With DFT-HSE06, we obtain for the (10-10) face of Sc2Ni3Zn (P6_3/mmc) (12.9 Å film) (remark: doubtful: it includes the strain energy of another functional's geometry) a surface energy of 1.76 J/m².
Calculations on the (100) face of PtCuAl4 (C2/m) (13.4 Å film) with HSEsol yield a density of states within about 0.2 eV of the Fermi level of 0.331 states/eV per atom.
Calculations on a neutral Bi vacancy (site 1 of 2) in Pd3Bi (Pmma) (32-atom cell) with DFT-HSE06 yield a density of states within about 0.4 eV of the Fermi level of 0.374 states/eV per atom.
With DFT-HSE06, we obtain for Mg6CdZnO8 (C2/m) a calculated widest gap near the Fermi level of 4.443 eV and a calculated gap between filled and empty levels of 4.443 eV.
Calculations on Cd substituting for Ge in Y5Ge3 (P63/mcm) (1 in 12) with DFT-PBEsol yield a substitution energy of 2.13 eV.
With v2-sregTM, we obtain for the (110) face of Y2Nb2C3 (C2/m) (9.7 Å film) a calculated band gap of 0.00 eV.
With r2SCAN+SOC, we obtain for Hf7TiZn2Ge2C4 (Aem2) (far pair) (remark: doubtful: it includes the strain energy of another functional's geometry) an interaction energy of the pair (negative for attraction) of 0.056 eV.
Calculations on nitrogen replacing carbon (N_C) (site 5 of 6) in Ta2TiSi3C6 (P3m1) (1 in 18) with DFT-HSE06 yield a substitution energy of -1.73 eV.
Calculations on a neutral Sc vacancy in Sc2CoSi2 (P4/mbm) (30-atom cell) with r2SCAN+rVV10 yield a density of states within about 0.4 eV of the Fermi level of 0.651 states/eV per atom.
With DFT (LDA), we obtain for WCo2Pt (I-4m2) a net magnetic moment of 0.30 μB per atom.
Calculations on the (100) face of Ta8Ag (I4/mmm) (9.6 Å film) with WC (remark: doubtful: it includes the strain energy of another functional's geometry) yield a surface energy of 3.43 J/m².
Calculations on the (100) face of Mn2Fe5Co (I4mm) (3.9 Å film) with DFT-HSE06 yield a density of states within about 0.2 eV of the Fermi level of 0.268 states/eV per atom, a spin polarisation near the Fermi level of -8.65 % and a largest spin moment on one atom of 4.082 μB.
Calculations on Au2In2SnSb (P-4m2) with DFT-HSE06 yield a density of states within about 0.4 eV of the Fermi level of 0.349 states/eV per atom.
With DFT-HSE06, we obtain for the (110) face of InCu3O2 (Cmce) (4.6 Å film) a calculated smallest direct gap of 1.983 eV.
With DFT-HSE06, we obtain for YWC2 (Pnma) a calculated band gap of 0.00 eV.
Calculations on a neutral Li interstitial in La2NiTiO6 (R-3) (30-atom cell) with DFT-r2SCAN (remark: not the ground state) yield a net spin moment of the cell of 5 μB and a largest spin moment on one atom of 1.605 μB.
With DFT-PBEsol, we obtain for phosphorus replacing antimony (P_Sb) in Cu3SbSe4 (I-42m) (1 in 4) a substitution energy of 0.37 eV.
Calculations on neutral antisite silicon on the gallium sublattice (Si_Ga) in CdGa2SiO6 (P-3m1) (40-atom cell, from the pure elements) with DFT-PBEsol (remark: doubtful) yield a formation energy of -1.55 eV.
Calculations on the (100) face of HgP2 (P4_32_12) (7.9 Å film) with HSEsol (remark: doubtful: the gap is so narrow that the bands may be crossed or inverted) yield a calculated band gap of 0.14 eV.
With r2SCAN+SOC, we obtain for a neutral native yttrium interstitial (Y_i) in Y6SbTe3S2 (C2/m) (36-atom cell) a density of states within about 0.4 eV of the Fermi level of 0.434 states/eV per atom.
With DD-r2SCANH, we obtain for K3AlO3 (C2/m) a calculated widest gap near the Fermi level of 6.706 eV and a calculated gap between filled and empty levels of 6.706 eV.
Calculations on B4PAsSb2 (R3m) with vdW-DF2 yield a mean electron effective mass of 0.34 electron masses.
Calculations on a neutral aluminum-site vacancy (V_Al) (next to 4 N) in Ga4Al4N5As3 (Cm) (32-atom cell) with HSE03 (remark: doubtful: a label or description may not fit the structure that was computed) yield a density of states within about 0.4 eV of the Fermi level of 0.101 states/eV per atom.
Calculations on InBiO4 (Cmmm) with DFT-r2SCAN yield a lattice constant a of 6.806 Å, a lattice constant b of 7.062 Å, a lattice constant c of 3.355 Å, a density of 7.987 g/cm³, a mean distance to the nearest neighbour of 2.107 Å and a mean distance from Bi to its 6 nearest neighbours of 2.122 Å.